Computed values

surface reaction CH3(ads) + O(ads) → CH2(ads) + OH(ads) on Mo(321); harmonic transition-state theory on rev-vdW-DF2 (remark: this method missed its lab check on barriers); log10 of the forward rate constant in s⁻¹ (200 °C, per site at unit coverages): -1.2; log10 of the forward rate constant in s⁻¹ (300 °C, per site at unit coverages): 1.2; log10 of the forward rate constant in s⁻¹ (400 °C, per site at unit coverages): 3.0; log10 of the backward rate constant in s⁻¹ (300 °C, per site at unit coverages): 7.0
surface reaction N2H4(ads) + F(ads) → NH2NH(ads) + HF(ads) on Ru(0001); harmonic transition-state theory on r2SCAN+rVV10//rev-vdW-DF2 (remark: the same calculation in rev-vdW-DF2 missed its lab check on barriers; a lower minimum lies just before the saddle); log10 of the forward rate constant in s⁻¹ (200 °C, per site at unit coverages): 7.9; log10 of the forward rate constant in s⁻¹ (300 °C, per site at unit coverages): 8.9; log10 of the forward rate constant in s⁻¹ (400 °C, per site at unit coverages): 9.5